Computed values

HSE06 run on double perovskite Sr2AlTaO6 (Fm-3m) finished: computed minimum direct energy gap = 5.28 eV, computed band gap with SOC = 5.18 eV, mass density = 6.76 g/cm^3, energy above the convex hull of competing phases = -38 meV/atom